Simulation summary

Calculations on a vanadium substitutional on Hf in monoclinic hafnium oxide (space group P21/c) (charge -1, spin 1, about C1 symmetry, nucleus: O with 3 Hf at 2.12 to 2.21 Å and 1 V at 2.18 Å, 2.18 Å from the atom with the most spin) with hybrid DFT (HSE06) yield a ¹⁷O HFC principal value Aii (lowest in magnitude) of 0.41 MHz, a ¹⁷O HFC principal value Aii (second largest in magnitude) of 1.97 MHz, a largest-magnitude principal value of the ¹⁷O hyperfine tensor of 4.08 MHz and a core-polarisation term of the isotropic ¹⁷O HFCC of -0.05 MHz.

Calculations on the complex formed by a F substitutional on O and F in an interstitial position (F_{O}–F_{i}) in m-zirconia (charge +1, spin 1/2, on the O site with 3 Zr at a mean 2.09 Å, about C1 symmetry, nucleus: O with 3 Zr at 2.06 to 2.16 Å, 2.45 Å from the atom with the most spin) with hybrid DFT (HSE06) yield a ¹⁷O HFC principal value Aii (lowest in magnitude) of -4.79 MHz, a ¹⁷O HFC principal value Aii (second largest in magnitude) of -5.23 MHz, a largest-magnitude principal value of the ¹⁷O hyperfine tensor of -54.4 MHz and a core-polarisation term of the isotropic ¹⁷O HFCC of 13.9 MHz.

With hybrid DFT (HSE06), we obtain for the complex formed by a Ga substitutional on Ti and H in an interstitial position (Ga_{Ti}–H_{i}) in rutile titanium dioxide (space group P42/mnm) (charge -1, spin 1/2, about C1 symmetry, nucleus: O with 3 Ti at 1.88 to 2.04 Å, 2.04 Å from the atom with the most spin) a ¹⁷O HFC principal value Aii (lowest in magnitude) of 0.79 MHz, a ¹⁷O HFC principal value Aii (second largest in magnitude) of 7.41 MHz, a largest-magnitude principal value of the ¹⁷O hyperfine tensor of 8.99 MHz and a core-polarisation term of the isotropic ¹⁷O HFCC of -1.11 MHz.

Calculations on a vanadium substitutional on Ge in rutile germanium dioxide (space group P42/mnm) (charge 0, spin 1/2, about D2h symmetry, nucleus: O with 2 Ge at 1.87 to 1.90 Å and 1 V at 1.91 Å, 1.91 Å from the atom with the most spin, mean of 4 alike) with hybrid DFT (HSE06) yield a ¹⁷O HFC principal value Aii (lowest in magnitude) of 1.95 MHz, a ¹⁷O HFC principal value Aii (second largest in magnitude) of 6.25 MHz, a largest-magnitude principal value of the ¹⁷O hyperfine tensor of 11.6 MHz and a core-polarisation term of the isotropic ¹⁷O HFCC of -2.38 MHz.

Calculations on Mg on Al's site next to Si on Al's site in alpha-Al2O3 (space group R-3c) (charge +1, spin 1/2, about C1 symmetry, nucleus: O with 4 Al at 1.88 to 2.04 Å, 2.47 Å from the atom with the most spin) with hybrid DFT (HSE06) yield a ¹⁷O HFC principal value Aii (lowest in magnitude) of 7.80 MHz, a ¹⁷O HFC principal value Aii (second largest in magnitude) of 7.90 MHz, a largest-magnitude principal value of the ¹⁷O hyperfine tensor of -79.8 MHz and a core-polarisation term of the isotropic ¹⁷O HFCC of 24.4 MHz.

With hybrid DFT (HSE06), we obtain for Hg on Mg's site in MgO (space group Fm-3m) (charge +1, spin 1/2, about D4h symmetry, nucleus: O with 5 Mg at 2.09 to 2.17 Å and 1 Hg at 2.17 Å, 2.17 Å from the atom with the most spin, mean of 4 alike) a ¹⁷O HFC principal value Aii (lowest in magnitude) of -5.54 MHz, a ¹⁷O HFC principal value Aii (second largest in magnitude) of -5.85 MHz, a largest-magnitude principal value of the ¹⁷O hyperfine tensor of -101 MHz and a core-polarisation term of the isotropic ¹⁷O HFCC of 26.6 MHz.

With hybrid DFT (HSE06), we obtain for the complex formed by a La substitutional on Hf and an O-site vacancy (La_{Hf}–V_{O}) in ordered Hf0.5Zr0.5O2 (space group Pc) (polar orthorhombic phase, Hf and Zr in alternate (001) planes, charge +2, spin 1/2, on the O site with 2 Hf and 1 Zr at a mean 2.11 Å, about C1 symmetry, nucleus: O with 2 Hf at 2.14 to 2.20 Å, 1 Zr at 2.28 Å and 1 O at 2.33 Å, with the most spin) (remark: the defect's images may have set the spin's place) a ¹⁷O HFC principal value Aii (lowest in magnitude) of 44.9 MHz, a ¹⁷O HFC principal value Aii (second largest in magnitude) of 46.4 MHz, a largest-magnitude principal value of the ¹⁷O hyperfine tensor of -254 MHz and a core-polarisation term of the isotropic ¹⁷O HFCC of 86.0 MHz.

Calculations on the complex formed by a Fe substitutional on Ga and H in an interstitial position (Fe_{Ga}–H_{i}) in monoclinic gallium oxide (charge 0, spin 2, on the Ga site with 6 O at a mean 2.00 Å, about C1 symmetry, nucleus: O with 1 H at 0.99 Å, 2 Ga at 1.90 to 2.07 Å and 1 Fe at 2.30 Å, 2.3 Å from the atom with the most spin) with hybrid DFT (HSE06) yield a ¹⁷O HFC principal value Aii (lowest in magnitude) of -8.74 MHz, a ¹⁷O HFC principal value Aii (second largest in magnitude) of -8.95 MHz, a largest-magnitude principal value of the ¹⁷O hyperfine tensor of -13.2 MHz and a core-polarisation term of the isotropic ¹⁷O HFCC of 0.46 MHz.